First-principles data

Q: What does r²SCAN+rVV10 give for monoclinic K2Zn2CrSe4 (C2/m)?
A: The magnitude of the Zn quadrupole coupling constant is 7.85 MHz, the Zn NQR frequency ν_NQR (highest line) is 2.11 MHz, the principal component of the electric field gradient at the chromium site is 0.77 ×10²¹ V/m², the (Vxx − Vyy)/Vzz at the Cr site is 0.08, the magnitude of the Cr quadrupole coupling constant is 2.79 MHz and the Cr NQR frequency ν_NQR (highest line) is 1.40 MHz.

Task: estimate the r²SCAN+U result for tetragonal MgCoF4 (I-42m).
Answer: in-plane (ab) hole effective mass 17 m_e